{"compound": "AlCTi2", "space_group": "No. 194", "system": "interstitial Cd atom", "method": "RPBE on r²SCAN geometries", "remark": "not checked against measurements; it pushes an atom of Al off its site", "solution energy (against bulk Cd) [eV]": 1.62}
{"compound": "N2TaTi", "space_group": "No. 141", "system": "Pt dopant on a N site, atomically ordered alloy", "method": "optB86b-vdW on r²SCAN geometries", "remark": "not checked against measurements", "solution energy (against bulk Pt and N2) [eV]": 6.03}
{"compound": "rhodium aluminide", "space_group": "No. 221", "system": "Y dopant on an Al site, element-rich limits at μ_i = μ_i(pure element) or where a vacancy formation energy reaches zero, other compounds neglected", "method": "RPBE on r²SCAN geometries", "remark": "not checked against measurements", "solution energy (Rh-rich, Y from bulk Y) [eV]": -0.42, "solution energy (Al-rich, Y from bulk Y) [eV]": 1.17}
{"compound": "Mo3Al", "space_group": "Pm-3n", "system": "Sc on Al's site", "method": "PBEsol on r²SCAN geometries", "remark": "not checked against measurements", "solution energy (against bulk Sc and bulk Al) [eV]": 1.71}
{"compound": "ruthenium monosilicide", "space_group": "No. 221", "system": "Sc dopant on a Si site, element-rich limits at μ_i = μ_i(pure element) or where a vacancy formation energy reaches zero, other compounds neglected", "method": "PBEsol on r²SCAN geometries", "remark": "not checked against measurements", "solution energy (Ru-rich, Sc from bulk Sc) [eV]": -1.62, "solution energy (Si-rich, Sc from bulk Sc) [eV]": -0.70}
{"compound": "hafnium mononitride", "space_group": "No. 225", "system": "Ir dopant on a N site", "method": "PBEsol on r²SCAN geometries", "remark": "not checked against measurements", "solution energy (against bulk Ir and N2) [eV]": 6.96}
{"compound": "WC", "space_group": "P-6m2", "system": "interstitial Cr", "method": "DFT-r2SCAN", "remark": "not checked against measurements", "solution energy (against bulk Cr) [eV]": 7.90}
{"compound": "dititanium nitride", "space_group": "No. 136", "system": "Sb dopant on a N site", "method": "PBEsol on r²SCAN geometries", "remark": "not checked against measurements", "solution energy (against bulk Sb and N2) [eV]": 9.09}
{"compound": "tantalum diboride", "space_group": "No. 191", "system": "interstitial F atom, lowest-energy site, F coordinated by 1 B, relative to gas-phase F2", "method": "r²SCAN+rVV10 on rescaled r²SCAN geometries", "remark": "not checked against measurements; the real crystal is probably full of vacancies, unlike this ideal one", "solution energy (without zero-point energy) [eV]": 3.19, "solution energy (with zero-point energy from r2SCAN) [eV]": 3.24}
{"compound": "MoP", "space_group": "P-6m2", "system": "Cd on Mo's site, rich limits set by the pure elements or spontaneous vacancies, ignoring other compounds", "method": "optB86b-vdW on r²SCAN geometries", "remark": "not checked against measurements", "solution energy (Mo-rich, Cd from bulk Cd) [eV]": 3.67, "solution energy (P-rich, Cd from bulk Cd) [eV]": 2.30}
{"compound": "cobalt disilicide", "space_group": "No. 225", "system": "Zn dopant on a Co site, element-rich limits at μ_i = μ_i(pure element) or where a vacancy formation energy reaches zero, other compounds neglected", "method": "DFT-r2SCAN", "remark": "not checked against measurements", "solution energy (Co-rich, Zn from bulk Zn) [eV]": 2.00, "solution energy (Si-rich, Zn from bulk Zn) [eV]": 0.77}
{"compound": "vanadium mononitride", "space_group": "No. 187", "system": "Ca dopant on a vanadium site, element-rich limits at μ_i = μ_i(pure element) or where a vacancy formation energy reaches zero, other compounds neglected", "method": "PBEsol on r²SCAN geometries", "remark": "not checked against measurements; a structure wasn't relaxed in its final electronic state", "solution energy (V-rich, Ca from bulk Ca) [eV]": 4.99, "solution energy (N-rich, Ca from bulk Ca) [eV]": 2.23}
{"compound": "tantalum heminitride", "space_group": "No. 162", "system": "Cd dopant on a N site, energetically preferred site among the inequivalent ones", "method": "PBEsol on r²SCAN geometries", "remark": "not checked against measurements", "solution energy (against bulk Cd and N2) [eV]": 10.47}
{"compound": "titanium disilicide", "space_group": "No. 63", "system": "Zr dopant on a Ti site", "method": "DFT-r2SCAN", "remark": "not checked against measurements", "solution energy (against bulk Zr and bulk Ti) [eV]": 0.04}
{"compound": "Ru2Al3", "space_group": "I4/mmm", "system": "Si on Al's site, the lowest of the inequivalent sites", "method": "PBEsol on r²SCAN geometries", "remark": "not checked against measurements", "solution energy (against bulk Si and bulk Al) [eV]": -0.44}
{"compound": "MoSi2", "space_group": "I4/mmm", "system": "Fe on Si's site, rich limits set by the pure elements or spontaneous vacancies, ignoring other compounds", "method": "PBEsol on r²SCAN geometries", "remark": "not checked against measurements; may not be converged with the cell's size", "solution energy (Mo-rich, Fe from bulk Fe) [eV]": 1.38, "solution energy (Si-rich, Fe from bulk Fe) [eV]": 2.28}